DFT results

| crystal | symmetry | system | theory | remark | result | experiment |
|---|---|---|---|---|---|---|
| InAsS3 | - | sheet | r²SCAN | - | E<sub>vac</sub> − E<sub>CBM</sub> 4.75 eV | - |
| hexagonal Br<sub>3</sub>RbV | P6<sub>3</sub>/mmc | - | LDA | doubtful: the moment doesn't fit the electron count, so bands are partly filled on this k-mesh | max. atomic spin moment m<sub>s</sub> 2.341 Bohr magnetons | ordered moment = 1.53 μB (for V, neutron diffraction) |
| (110) cubic silver astatide surface | F-43m | d<sub>slab</sub> = 9.4 Å | optB86b-vdW | - | VBM depth below vacuum 5.49 eV | - |
| trigonal GeHfPt | P31m | neutral H in an interstitial position, simulation box of 27 atoms | r²SCAN | - | max. displacement of host atoms 0.165 angstrom | - |